Computed values

Crystal & Symmetry & Case & Theory & Remark & Result \\
\hline
trigonal WTeO₆ & P3̄, no. 147 & - & HLE17 & doubtful & direction-averaged hole mass m_h (harmonic mean) 8.793 mₑ \\
orthorhombic BeHg₂Zn₂S₅ & C222₁, no. 20 & - & r2SCAN meta-GGA & - & direction-averaged hole mass m_h (harmonic mean) 0.393 mₑ \\
rhombohedral PbCd₃S₃Se & R3m, no. 160 & - & r2SCAN meta-GGA & - & direction-averaged hole mass m_h (harmonic mean) 0.458 mₑ \\
monoclinic In₃Ga₄AlN₈ & Pm, no. 6 & - & DFT-LDA & - & direction-averaged hole mass m_h (harmonic mean) 0.337 mₑ \\
trigonal Ga₆Al₂Se₅S₃ & P3m1, no. 156 & +1.5% biaxial strain in the (0001) plane & rev-vdW-DF2 & - & direction-averaged hole mass m_h (harmonic mean) 0.334 mₑ; E_strain 3.551 meV/atom; mean in-plane stress σ_∥ (positive = tensile) 1.652 GPa \\
monoclinic HgMoO₄ & C2/c, no. 15 & - & r2SCAN meta-GGA & - & direction-averaged hole mass m_h (harmonic mean) 1.353 mₑ \\
tetragonal AgBiSiSe₄ & I4̄, no. 82 & - & r²SCAN-L & - & direction-averaged hole mass m_h (harmonic mean) 0.513 mₑ \\
tetragonal Rb₂Cu₂TiS₄ & P4₂/mcm, no. 132 & -0.5% biaxial strain in the (001) plane & GGA-PBEsol & - & direction-averaged hole mass m_h (harmonic mean) 0.860 mₑ; E_strain 0.421 meV/atom; mean in-plane stress σ_∥ (positive = tensile) -0.446 GPa \\